Simulation summary

crystal, space group, system, method, result
KNa2Ag2Br5, C2/m, -, r²SCAN+rVV10, effective mass of holes at 11° to the ab-plane normal 1.2 m₀; effective mass of holes in the b direction 1.6 m₀; hole effective mass mh* at 11° from [100] 5.9 m₀
Na4 Nd1 Se8 Sm3, #166, -, r²SCAN+rVV10 shifted to the HSE06 gap, RI (long-wavelength limit) 2.40; electronic contribution to the dielectric constant 5.75; 589 nm refractive index 2.58; birefringence Δn at long wavelengths 0.138; birefringence at 589 nm 0.190; threshold energy for direct absorption of 1 per micrometer 3.30 eV
Cu6 Ga1 Si1, #25, -, r²SCAN, "resistivity × MFP, worst axis 10.6 ×10⁻¹⁶ Ω m²"
Co1 K1 Mo1 S3, #11, -, r²SCAN, calculated band gap 0.36 eV
CeOAt, P4/nmm, -, r²SCAN+rVV10 shifted to the HSE06 gap, RI at 589 nm (polarization ⊥ c) 2.13; refractive index for 589 nm light polarised parallel to the c-axis 2.04
Sc2Zn16Si, R3m, -, r²SCAN, Sc 3d electron count per atom (filled states) 2.4; Sc 3d-band center vs. EF (occupied states) -1.89 eV; Zn 3d electron count per atom (filled states) 10; Zn 3d-band center vs. EF (occupied states) -8.09 eV; Si 3p electron count per atom (filled states) 3.9; Si 3p-band center vs. EF (occupied states) -3.91 eV
CsZnNpS3, Cmcm, -, r²SCAN+rVV10 shifted to the HSE06 gap, RI (long-wavelength limit) 2.28; electronic contribution to the dielectric constant 5.22; 589 nm refractive index 2.44; birefringence Δn at long wavelengths 0.339; birefringence at 589 nm 0.448; threshold energy for direct absorption of 1 per micrometer 1.76 eV
La1 P7, #14, -, r²SCAN, electron eff. mass (12° off the (100) normal) 0.38 m₀; electron mass 12° off the c-axis 2.8 m₀; conduction-band effective mass along b 3.0 m₀
Nb6 Sb1 Ta1, #38, 121Sb Mössbauer spectrum, r²SCAN, isomer shift at Sb nuclei (InSb standard) 2.92 mm/s; Sb quadrupole coupling constant 2.97 mm/s; EFG Vzz (Sb) -6.78 ×10²¹ V/m²; antimony electric field gradient (EFG) asymmetry parameter 0.27
Ni2AuIn, P4/mmm, -, r²SCAN, wavelength of the reflectance dip 410 nm; reflectivity at the dip 42 %
Cr3 Na3 Se8 U1, #166, -, r²SCAN, energy above the ground-state hull 31 meV/atom; atomization energy per atom 3.79 eV per atom; crystallographic density Dx 5.28 g/cm³; formation energy with SOC -1.169 eV per atom
Hf1 N2 Sc1, #123, -, r²SCAN, "optical dielectric constant (real part, 633 nm) -5.9; Im(ε) at 633 nm 0.92"
K(HF)(H2PO4), P21/c, -, r²SCAN, calculated band gap 6.62 eV
Mg3 Ru2 Sn3 Zn1, #189, -, r²SCAN, ΔHf -0.09 eV per atom
Ag2 Cl6 Rb2 Sn1, #12, -, r²SCAN+rVV10, effective mass of holes at 8° to the ab-plane normal 0.56 m₀; hole effective mass mh* at 8° from [100] 1.1 m₀; effective mass of holes in the b direction 3.8 m₀
Ba1 Ga1 Mg2 Ru1, #123, -, r²SCAN, ΔHf -0.23 eV per atom
Ca2 Ge3 Pt4 Zr1, #115, -, r²SCAN, ⟨V_Bader⟩(Ca) 13.4 Å^3; ⟨V_Bader⟩(Zr) 14.4 Å^3; ⟨V_Bader⟩(Pt) 24.8 Å^3; ⟨V_Bader⟩(Ge) 17.4 Å^3
Al1 Pt6 Sn1, #123, -, r²SCAN, ⟨q_Bader⟩(Pt) -0.56 e; ⟨q_Bader⟩(Al) 2.17 e; ⟨q_Bader⟩(Sn) 1.22 e
Al3 Hf1 Sc5, #193, -, r²SCAN, nearest-neighbour Sc–Al distance 2.80 angstrom; smallest hafnium–hafnium separation d_min 3.05 angstrom; smallest scandium–scandium separation d_min 3.05 angstrom
Ba6Zn5Ga, Cmmm, -, r²SCAN, intensity reflection coefficient at 450 nm 66 %; intensity reflection coefficient at 550 nm 62 %; intensity reflection coefficient at 633 nm 58 %; intensity reflection coefficient at 650 nm 57 %
Ge1 Hg2 Se4, #82, -, r²SCAN+rVV10, EFG Vzz (Ge) -0.63 ×10²¹ V/m²; germanium electric field gradient (EFG) asymmetry parameter 0.00; Ge quadrupolar coupling constant CQ (absolute value) 3.00 MHz; highest ν_NQR(Ge) 0.501 MHz; EFG Vzz (Se) 22.9 ×10²¹ V/m²; selenium electric field gradient (EFG) asymmetry parameter 0.52
Ca3 Ge4 La3, #38, -, r²SCAN, intensity reflection coefficient at 450 nm 48 %; intensity reflection coefficient at 550 nm 48 %; intensity reflection coefficient at 633 nm 48 %; intensity reflection coefficient at 650 nm 47 %
Ba1 Ga2 Ge2 O8, #14, -, r²SCAN, conduction-band effective mass along b 0.42 m₀; electron effective mass perpendicular to that direction 0.44 m₀
Ag2 Ga4 Zn5, #12, -, r²SCAN, L* value 91; color coordinate a* 1; b* -1; CIELAB chroma C* 1
Ag4 Ca5 Rh1, #123, -, r²SCAN, D(EF) 0.62 per eV per atom
Ba1 N1 Sn1 Sr2, #123, -, r²SCAN+rVV10, intensity reflection coefficient at 450 nm 32 %; intensity reflection coefficient at 550 nm 28 %; intensity reflection coefficient at 633 nm 24 %; intensity reflection coefficient at 650 nm 23 %
Ag1 Cl6 Cs2 Yb1, #225, -, r²SCAN+rVV10, separation of the two highest valence bands in the VBM spin channel 0.00 eV
Sc2Zr4Sn3N3, C2/c, -, r²SCAN, Sn 5p electron count per atom (filled states) 2.8; Sn 5p-band center vs. EF (occupied states) -3.23 eV; N 2p electron count per atom (filled states) 4.1; N 2p-band center vs. EF (occupied states) -5.16 eV
Ag9 Ca2 La1, #166, -, r²SCAN, K0 72 GPa
Ca2 Ga1 Ge3 Pt2, #8, -, r²SCAN, free-carrier plasma frequency 4.54 eV; root-mean-square Fermi velocity 6.55 ×10⁵ m/s; figure of merit ρ0λ 16.6 ×10⁻¹⁶ Ω m²; lowest free-carrier plasma energy 4.25 eV; largest intraband plasma frequency 4.79 eV; electrical resistivity times electron mean free path (ρ·λ) for transport along the best axis 15.1 ×10⁻¹⁶ Ω m²
Ti4SiPN2, P-6m2, -, r²SCAN, elastic stiffness constant C11 296 GPa; elastic stiffness constant C12 115 GPa; elastic stiffness constant C13 141 GPa; elastic stiffness constant C33 379 GPa; elastic stiffness constant C44 170 GPa
Cu1 Fe1 O6 Sr2, #225, -, r²SCAN+U, nearest-neighbour Fe–O distance 1.91 angstrom; nearest-neighbour Cu–O distance 1.93 angstrom; nearest-neighbour Sr–O distance 2.71 angstrom